Computed values

orthorhombic AlGaN2(010) [wurtzite (10-10)] on top of monoclinic MgWO4(010) by r²SCAN+rVV10 with HSE06 band edges -> VBO (AlGaN2 − MgWO4) 2.32 eV, CBO (AlGaN2 − MgWO4) 1.90 eV
Pmn21 Cu2MgSiS4(010) on P42/nmc ZrO2(101) by r²SCAN+rVV10 with HSE06 band edges -> VBO (Cu2MgSiS4 − ZrO2) 3.23 eV, CBO (Cu2MgSiS4 − ZrO2) 0.64 eV
P-4m2 AlGaAs2(112) [zincblende (110)] on Pmc21 AlGaN2(100) [wurtzite (11-20)] by r²SCAN+rVV10 with HSE06 band edges -> VBO (AlGaAs2 − AlGaN2) 1.77 eV, CBO (AlGaAs2 − AlGaN2) -0.87 eV
tetragonal ZrSiO4(110) on top of tetragonal CdZnTe2(112) [zincblende (110)] by r²SCAN+rVV10 with HSE06 band edges -> VBO (ZrSiO4 − CdZnTe2) -3.54 eV, CBO (ZrSiO4 − CdZnTe2) 1.42 eV
trigonal La2O3(0001) on top of tetragonal AgLaOS(001) by r²SCAN+rVV10 with HSE06 band edges -> VBO (La2O3 − AgLaOS) -1.62 eV, CBO (La2O3 − AgLaOS) 1.26 eV
orthorhombic ScAlN2(010) [wurtzite (10-10)] on top of cubic GaN(100) by r²SCAN+rVV10 with HSE06 band edges -> VBO (ScAlN2 − GaN) 0.24 eV, CBO (ScAlN2 − GaN) 1.45 eV
cubic PbSe(110) on top of cubic SrO(100) by r²SCAN+rVV10 with HSE06 band edges -> VBO (PbSe − SrO) 1.52 eV
orthorhombic Pb3O4(100) on top of rhombohedral BaTiO3(11-20) by r²SCAN+rVV10 with HSE06 band edges -> VBO (Pb3O4 − BaTiO3) 0.70 eV, CBO (Pb3O4 − BaTiO3) -1.23 eV
rhombohedral Ba3Nb2O8(0001) on top of trigonal Se(10-10) by r²SCAN+rVV10 with HSE06 band edges -> VBO (Ba3Nb2O8 − Se) -1.07 eV, CBO (Ba3Nb2O8 − Se) 3.54 eV
hexagonal BaTiSi3O9(11-20) on top of cubic ZnAl2O4(111) by r²SCAN+rVV10 with HSE06 band edges -> VBO (BaTiSi3O9 − ZnAl2O4) -2.00 eV, CBO (BaTiSi3O9 − ZnAl2O4) -2.97 eV
cubic Lu2O3(110) on top of cubic Y2O3(110) by r²SCAN+rVV10 with HSE06 band edges -> VBO (Lu2O3 − Y2O3) 0.20 eV, CBO (Lu2O3 − Y2O3) 0.24 eV
cubic ZnSe(110) on top of cubic Ag2O(110) by r²SCAN+rVV10 with HSE06 band edges -> VBO (ZnSe − Ag2O) 0.23 eV, CBO (ZnSe − Ag2O) 1.55 eV
tetragonal CuInSe2(110) on top of tetragonal ZnGeAs2(110) by r²SCAN+rVV10 (remark: not checked against measurements) -> VBO (CuInSe2 − ZnGeAs2) -0.05 eV, CBO (CuInSe2 − ZnGeAs2) -0.63 eV
monoclinic Ba2TiO4(10-1) on top of cubic SrN2O6(110) by r²SCAN+rVV10 with HSE06 band edges -> VBO (Ba2TiO4 − SrN2O6) 1.88 eV, CBO (Ba2TiO4 − SrN2O6) 1.86 eV
cubic InP(111)B on top of rhombohedral Al2O3(0001) by r²SCAN+rVV10 with HSE06 band edges -> VBO (InP − Al2O3) 2.38 eV, CBO (InP − Al2O3) -4.44 eV
orthorhombic FeP2(010) on top of monoclinic TiS3(001) by r²SCAN+rVV10 with HSE06 band edges -> VBO (FeP2 − TiS3) -0.46 eV, CBO (FeP2 − TiS3) 0.07 eV
P4/nmm PrSF(001) on F-43m ZnS(110) by r²SCAN+rVV10 with HSE06 band edges (remark: 4f levels left out) -> VBO (PrSF − ZnS) -0.53 eV, CBO (PrSF − ZnS) -1.86 eV
tetragonal AgYTe2(001) on top of cubic Bi4Ge3O12(100) by r²SCAN+rVV10 with HSE06 band edges -> VBO (AgYTe2 − Bi4Ge3O12) 2.72 eV
tetragonal CuInS2(103) on top of tetragonal CuAlSe2(103), fit 4 by r²SCAN+rVV10 with HSE06 band edges (remark: not checked against measurements) -> VBO (CuInS2 − CuAlSe2) 0.01 eV, CBO (CuInS2 − CuAlSe2) -1.11 eV
orthorhombic BaZnOS(011) on top of hexagonal CdSe(11-20) by r²SCAN+rVV10 with HSE06 band edges -> VBO (BaZnOS − CdSe) -0.04 eV, CBO (BaZnOS − CdSe) 1.88 eV
P-43n Ag3PO4(110) on P21/c As2S3(010) by r²SCAN+rVV10 with HSE06 band edges -> VBO (Ag3PO4 − As2S3) 0.75 eV, CBO (Ag3PO4 − As2S3) -0.19 eV
rhombohedral MoS2(0001) on top of monoclinic Lu2Si2O7(110) by r²SCAN+rVV10 with HSE06 band edges -> VBO (MoS2 − Lu2Si2O7) 2.47 eV, CBO (MoS2 − Lu2Si2O7) -2.84 eV
P-4m2 InGaSb2(001) [zincblende (100)] on Pnma GaO2H(100) by r²SCAN+rVV10 with HSE06 band edges -> VBO (InGaSb2 − GaO2H) 4.33 eV, CBO (InGaSb2 − GaO2H) -1.08 eV
trigonal PtS2(0001) on top of cubic Ge(111) by r²SCAN+rVV10 with HSE06 band edges -> VBO (PtS2 − Ge) -0.52 eV, CBO (PtS2 − Ge) 0.01 eV